Simulation summary

At the r2SCAN+rVV10 level, ThMo6Se8 (No. 148) shows a B0 of 95 GPa.
At the a fit to the RPA's screening (on r2SCAN's bands) level, Cu2MgSiTe3S (No. 8) shows a screening wave vector of 1.20 Å⁻¹.
At the a hydrogen-like model (on r2SCAN+rVV10's band mass) level, interstitial H in Al2Ge5O13 (P-1) (remark: a hydrogen-like estimate) shows a depth of the hydrogen interstitial donor level below the conduction band edge, from HSE06 of 0.03 eV and a distance of the deepest charge transition level from the closer band edge, calculated with HSE06 of 0.03 eV.
At the r2SCAN+rVV10 level, Na2LaInPb4 (I4/mmm) shows a volume of 28.3 Å³/atom.